rVV10 run on AsAt3 [R-3] finished: formation energy per atom = -0.3 eV per atom
DFT-r2SCAN run on Rb2ScInI4Br2 [P-1] finished: formation energy per atom = -1.6 eV per atom
rVV10 run on ScBrCl2 [P1] finished: formation energy per atom = -2.2 eV per atom
PET-OMAD-S (machine-learned potential) run on Cd2Zn2S3Se [Amm2] finished: formation energy per atom = -0.7 eV per atom
SCAN run on TiCu2Ir [Fm-3m] finished: formation energy per atom = -0.2 eV per atom
DFT-PBEsol run on PGaSO6 [P312] finished: formation energy per atom = -1.0 eV per atom
DFT-HSE06 run on Ti3GaAl2 [Cmmm] finished: formation energy per atom = -0.5 eV per atom
DFT-HSE06 run on ordered Ta1.5Nb0.5Au3 [Amm2] finished: formation energy per atom = -0.1 eV per atom
SOGGA run on ordered W0.5Mo0.5Pt [P4/mmm] finished: formation energy per atom = -0.2 eV per atom
MS-PBEl run on Ta2Rh [I4/mcm] (remark: doubtful: it includes the strain energy of another functional's geometry) finished: formation energy per atom = -0.3 eV per atom
r²SCAN+D4 run on La3Ag [P4/mmm] finished: formation energy per atom = -0.1 eV per atom
rev-vdW-DF2 run on VTi3C2N2 [P4/mmm] (remark: doubtful: it includes the strain energy of another functional's geometry) finished: formation energy per atom = -1.4 eV per atom